DFT results

transition-state theory on rev-vdW-DF2//r2SCAN+rVV10 predicts that the reaction [C11H19O2]* + Mo(CO)6 → [C11H19O2]Mo(CO)5* + CO at a full inhibitor layer of 2,2,6,6-tetramethyl-3,5-heptanedione (enol) (bound by Hthd + OH* → C11H19O2* + H2O; 1.4 per nm²) on non-crystalline SiO<sub>2</sub> with 4.1 surface OH groups per square nanometer (1.45 nm² periodic slab, gas held at 10 Pa) (remark: not checked against measurements; an unconfirmed saddle; one patch of a glass that a learned potential made; the reference layer relaxed to a lower form; the slab has a lower form; with estimated vibrations) has a log10 of the net rate per site in s⁻¹, ignoring competing reactions (150 °C) of -20.2, a log10 of the net rate per site in s⁻¹, ignoring competing reactions (250 °C) of -16.4 and a log10 of the net rate per site in s⁻¹, ignoring competing reactions (350 °C) of -13.8.
transition-state theory on rev-vdW-DF2//r2SCAN+rVV10 predicts that the reaction Ti(NMe2)4 → C8H23N4Ti* + H* (by C-H scission; Ti(NMe2)4 = tetrakis(dimethylamido)titanium) at a full inhibitor layer of acetic acid (bound by AcOH → C2H3O2* + ½ H2; 7.6 per nm²) on bare Ru(0001) slab (1.57 nm² periodic slab, gas held at 10 Pa) (remark: not checked against measurements; from a constrained structure, not a true saddle; the final products' energy is unknown; the inhibitors move aside, over an unknown barrier; with estimated vibrations) has a log10 of the net rate per site in s⁻¹, ignoring competing reactions (150 °C) of -51.0, a log10 of the net rate per site in s⁻¹, ignoring competing reactions (250 °C) of -42.6 and a log10 of the net rate per site in s⁻¹, ignoring competing reactions (350 °C) of -36.8.
transition-state theory on rev-vdW-DF2//r2SCAN+rVV10 gives the reaction CHO2* → CHO* + O* at a full inhibitor layer of HCOOH (bound by HCOOH → CHO2* + ½ H2; 7.2 per nm²) on bare Mo(110) slab (1.54 nm² supercell) (remark: r2SCAN+rVV10 missed its lab check on layers' densities and losses; the product can fall back, so it assumes a further step that takes 1 s; the products may lie far above their lowest places; with estimated vibrations) a log10 of the net rate per site in s⁻¹, ignoring competing reactions (150 °C) of -17.7, a log10 of the net rate per site in s⁻¹, ignoring competing reactions (250 °C) of -14.4, a log10 of the net rate per site in s⁻¹, ignoring competing reactions (350 °C) of -12.2 and a log10 of the net rate per site in s⁻¹, ignoring competing reactions (450 °C) of -10.5.
transition-state theory on rev-vdW-DF2//r2SCAN+rVV10 gives the reaction MoCl5 → MoCl4* + Cl* at a full inhibitor layer of pyrrole (bound by pyrrole + OH* → C4H4N* + H2O; 2.7 per nm²) on non-crystalline Al<sub>2</sub>O<sub>3</sub> with 7.2 surface OH groups per square nanometer (1.11 nm² periodic slab, gas held at 10 Pa) (remark: not checked against measurements; one patch of a glass that a learned potential made; the product can fall back, so it assumes a further step that takes 1 s; the slab has a lower form; with estimated vibrations) a log10 of the net rate per site in s⁻¹, ignoring competing reactions (250 °C) of -9.5, a log10 of the net rate per site in s⁻¹, ignoring competing reactions (400 °C) of -10.5 and a log10 of the net rate per site in s⁻¹, ignoring competing reactions (550 °C) of -11.1.
transition-state theory on optB88-vdW//r2SCAN+rVV10 gives the reaction Ru(EtCp)2 → C14H17Ru* + H* (by C-H scission; Ru(EtCp)2 = bis(ethylcyclopentadienyl)ruthenium) at a full inhibitor layer of hexafluoroacetylacetone (enol) (bound by Hhfac → C5HO2F6* + ½ H2; 2.7 per nm²) on bare Cu(111) slab (1.48 nm² periodic slab, gas held at 10 Pa) (remark: not checked against measurements; assumes that the H is carried off; the inhibitors move aside, over an unknown barrier; with estimated vibrations) a log10 of the net rate per site in s⁻¹, ignoring competing reactions (150 °C) of -9.4, a log10 of the net rate per site in s⁻¹, ignoring competing reactions (250 °C) of -7.7 and a log10 of the net rate per site in s⁻¹, ignoring competing reactions (350 °C) of -6.5.
transition-state theory on r2SCAN+rVV10 predicts that the reaction SiH2I2 → SiH2I* + I* on amorphous Si3N4 with 4.3 NH2 and 4.3 NH per nm² (1.16 nm² cell, gas at 10 Pa) (remark: this method missed its lab check on sticking probabilities; its edge-sharing tetrahedra may be unusually reactive; one patch of a glass that a learned potential made; the adsorbed molecule has a nearly broken bond; the product can fall back, so it assumes a further step that takes 1 s; the slab has a lower form; with estimated vibrations) has a log10 of the net rate per site in s⁻¹, ignoring competing reactions (150 °C) of -3.8, a log10 of the net rate per site in s⁻¹, ignoring competing reactions (250 °C) of -6.0, a log10 of the net rate per site in s⁻¹, ignoring competing reactions (350 °C) of -7.5 and a log10 of the net rate per site in s⁻¹, ignoring competing reactions (450 °C) of -8.5.
transition-state theory on HSE06-D3(BJ)//r2SCAN+rVV10 predicts that the reaction O-H* + Hf(NEtMe)4 → O-Hf(NEtMe)3* + HNEtMe (Hf(NEtMe)4 = tetrakis(ethylmethylamido)hafnium) at a full inhibitor layer of bis(dimethylamino)dimethylsilane (bound by SiMe2(NMe2)2 + H* → SiC4H12N* + C2H7N; 1.7 per nm²), less one molecule per cell, on non-crystalline HfO<sub>2</sub> with 6.7 surface OH groups per square nanometer (1.19 nm² periodic slab, gas held at 10 Pa) (remark: not checked against measurements; crowded by its periodic images; one patch of a glass that a learned potential made; other bonds change too; with estimated vibrations) has a log10 of the net rate per site in s⁻¹, ignoring competing reactions (150 °C) of 4.1, a log10 of the net rate per site in s⁻¹, ignoring competing reactions (250 °C) of 4.1 and a log10 of the net rate per site in s⁻¹, ignoring competing reactions (350 °C) of 4.0.
transition-state theory on rev-vdW-DF2//r2SCAN+rVV10 gives the reaction Ru(EtCp)2 → Ru(EtCp)* + EtCp* (Ru(EtCp)2 = bis(ethylcyclopentadienyl)ruthenium) at a full inhibitor layer of bis(dimethylamino)dimethylsilane (bound by SiMe2(NMe2)2 → SiC4H12N* + C2H6N*; 1.3 per nm²) on bare W(110) slab (1.48 nm² periodic slab, gas held at 10 Pa) (remark: not checked against measurements; from a constrained structure, not a true saddle; the inhibitors move aside, over an unknown barrier; with estimated vibrations) a log10 of the net rate per site in s⁻¹, ignoring competing reactions (150 °C) of -24.2, a log10 of the net rate per site in s⁻¹, ignoring competing reactions (250 °C) of -20.0 and a log10 of the net rate per site in s⁻¹, ignoring competing reactions (350 °C) of -18.2.
transition-state theory on rev-vdW-DF2//r2SCAN+rVV10 gives the reaction [C5H7O2]* + Ru(chd)(CO)3 → [C5H7O2]Ru(chd)(CO)2* + CO (Ru(chd)(CO)3 = tricarbonyl(1,3-cyclohexadiene)ruthenium) at a full inhibitor layer of acetylacetone (enol) (bound by Hacac → C5H7O2* + ½ H2; 3.4 per nm²) on bare TiN(100) (1.78 nm² cell, gas at 10 Pa) (remark: not checked against measurements; a structure isn't fully relaxed; from a constrained structure, not a true saddle; its electronic state is in doubt; the final products' energy is unknown; with estimated vibrations) a log10 of the net rate per site in s⁻¹, ignoring competing reactions (150 °C) of -66.7, a log10 of the net rate per site in s⁻¹, ignoring competing reactions (250 °C) of -54.5 and a log10 of the net rate per site in s⁻¹, ignoring competing reactions (350 °C) of -46.2.